DFT results

4H-silicon carbide, vacancy-Ga pair (V_Si–Ga_Si), in the energetically most favorable arrangement on its migration route by r2SCAN meta-GGA (remark: a rival form or path lies close; the pair may not be bound; the supercell may bias an open shell's anisotropy; not checked against measurements) → lowest principal value of the force dipole tensor at defect charge q = -1, Fermi level at the top of the valence band (positive when it dilates the crystal) -21.2 eV, elastic dipole P_mid (intermediate eigenvalue, positive for outward expansion of the crystal), charge -1, EF = VBM -5.5 eV, P1 in the -1 charge state for EF = Ev (elastic dipole principal values ordered P1 ≥ P2 ≥ P3, positive for dilatation of the crystal) 7.0 eV
HfO2 (hafnia) (Pca21, no. 29), Ta atom occupying a Hf lattice site (Ta_Hf), energetically preferred configuration in each charge state by DD-r2SCAN (remark: not checked against measurements) → lowest principal value of the force dipole tensor at defect charge q = +1, Fermi level at the top of the valence band (positive when it dilates the crystal) -7.9 eV, elastic dipole P_mid (intermediate eigenvalue, positive for outward expansion of the crystal), charge +1, EF = VBM -5.8 eV, P1 in the +1 charge state for EF = Ev (elastic dipole principal values ordered P1 ≥ P2 ≥ P3, positive for dilatation of the crystal) -2.4 eV